{"formula": "W (110), bare", "case": "Mo(CO)6 adsorbed on a full inhibitor layer of pyridine (bound by pyridine → C5H4N* + ½ H2; 4.7 per nm²), less one molecule per cell,, 1.48 nm² cell, gas at 10 Pa", "xc": "transition-state theory on rev-vdW-DF2//r2SCAN+rVV10", "remark": "not checked against measurements; with estimated vibrations", "log10 of the equilibrium fractional coverage by the intact molecule, ignoring reactions (250 °C)": -6.4}
{"formula": "a-SiO2 slab with 4.1 surface OH per nm²", "case": "MoO2Cl2 adsorbed on a full inhibitor layer of pyridine (bound by pyridine → pyridine*; 2.1 per nm²), less one molecule per cell,, 1.45 nm² cell, gas at 10 Pa", "xc": "transition-state theory on rev-vdW-DF2//r2SCAN+rVV10", "remark": "not checked against measurements; one patch of a glass that a learned potential made; the slab has a lower form; with estimated vibrations", "log10 of the equilibrium fractional coverage by the intact molecule, ignoring reactions (400 °C)": -6.9}
{"formula": "bare Ru(0001)", "case": "(2,4-dimethylpentadienyl)(ethylcyclopentadienyl)ruthenium adsorbed, 1.01 nm² cell, gas at 10 Pa", "xc": "transition-state theory on r2SCAN+rVV10", "remark": "crowded by its periodic images; the adsorbed molecule has a nearly broken bond", "log10 of the equilibrium fractional coverage by the intact molecule, ignoring reactions (250 °C)": 0.0}
{"formula": "amorphous Si3N4 with 4.3 NH2 and 4.3 NH per nm²", "case": "(cyclopentadienyl)tris(dimethylamido)hafnium adsorbed on a full inhibitor layer of butanoic acid (bound by nPrCOOH + NH2* → C4H7O2* + NH3; 4.3 per nm²), 1.16 nm² cell, gas at 10 Pa", "xc": "transition-state theory on r2SCAN+rVV10", "remark": "not checked against measurements; one patch of a glass that a learned potential made; the slab has a lower form; with estimated vibrations", "log10 of the equilibrium fractional coverage by the intact molecule, ignoring reactions (250 °C)": -7.6}